{"formula": "RhPt", "sg": "R-3m", "case": "-3% biaxial strain in the (10-10) plane", "xc": "DFT-PBEsol", "(10-10) out-of-plane strain [%]": 3.335}
{"formula": "ordered CuIn0.5Al0.5O2", "sg": "P-3m1", "case": "-1.5% biaxial strain in the (10-10) plane", "xc": "DFT-PBEsol", "remark": "doubtful", "(10-10) out-of-plane strain [%]": 1.476}
{"formula": "Co3NiSi8", "sg": "R-3m", "case": "-1% biaxial strain in the (10-10) plane", "xc": "DFT-PBE", "(10-10) out-of-plane strain [%]": 0.922}
{"formula": "Cs4HfZrI12", "sg": "R-3m", "case": "-2% biaxial strain in the (10-10) plane", "xc": "DFT-PBEsol", "(10-10) out-of-plane strain [%]": 1.534}
{"formula": "ZnTiCO", "sg": "R3m", "case": "+0.5% biaxial strain in the (10-10) plane", "xc": "DFT-PBE", "(10-10) out-of-plane strain [%]": -0.504}
{"formula": "ordered Hf0.4Zr0.6C", "sg": "R-3m", "case": "-1% biaxial strain in the (10-10) plane", "xc": "DFT-PBE", "(10-10) out-of-plane strain [%]": 0.517}
{"formula": "FeMnSSe", "sg": "R3m", "case": "+2.4% biaxial strain in the (10-10) plane", "xc": "DFT-PBEsol", "(10-10) out-of-plane strain [%]": -2.180}
{"formula": "In3Ga2Al2P7", "sg": "R3m", "case": "+1.2% biaxial strain in the (10-10) plane", "xc": "DFT (LDA)", "(10-10) out-of-plane strain [%]": -0.840}